First-principles data

When the elementary step MoCl4* + Al* → MoCl3* + AlCl* on Mo(321) is calculated with harmonic transition-state theory on RPBE//rev-vdW-DF2 (remark: the barrier may be too low, as DFT didn't follow the whole path; a reactant or product has no intact minimum), the log10 of the forward rate constant in s⁻¹ (200 °C, per site at unit coverages) is 6.8, the log10 of the forward rate constant in s⁻¹ (300 °C, per site at unit coverages) is 7.9 and the log10 of the forward rate constant in s⁻¹ (400 °C, per site at unit coverages) is 8.6.
When the reaction Ru(acac)3* + O* → Ru(CH3C(O)CHC(CH2)O)(acac)2* + OH* on Ru(0001) precovered with 5.0 O per nm² (1.59 nm² cell, acac: acetylacetonate) is calculated with harmonic transition-state theory on RPBE//rev-vdW-DF2 (remark: may be too fast, as any rise to the separated fragments isn't counted), the log10 of the forward rate constant in s⁻¹ (200 °C, per site at unit coverages) is 2.9, the log10 of the forward rate constant in s⁻¹ (300 °C, per site at unit coverages) is 4.6 and the log10 of the forward rate constant in s⁻¹ (400 °C, per site at unit coverages) is 5.8.